DFT results

The (010) surface of Au4Cu2Zn3 in C2/m (5.7 Å film) was studied in HISS (remark: doubtful: it includes the strain energy of another functional's geometry), where its surface energy equals 1.22 J/m².
The (10-10) surface of FeCo3Pd2 in P-3m1 (9.1 Å film) was studied in EAM (force field), where its surface energy equals 1.81 J/m².
CdTlSb(010) in Pnma, No. 62 (7.4-Å-thick slab) was studied in r2SCAN+SOC, where its surface energy equals 0.32 J/m².
AlCr₅(100) in Cmmm, No. 65 (8.2-Å-thick slab) was studied in SevenNet-l3i5 (machine-learned potential), where its surface energy equals 2.93 J/m².